Calculations on PdPt₃ (Pmmm) with EAM (force field) yield an incompressibility of 282 GPa.
Calculations on Ca₂MgZn₃O₆ (R3) (biaxially strained by -3% in the (0001) plane, cell otherwise fixed) with PBEsol yield an orientationally averaged effective hole mass (harmonic average) of 2.091 m_0.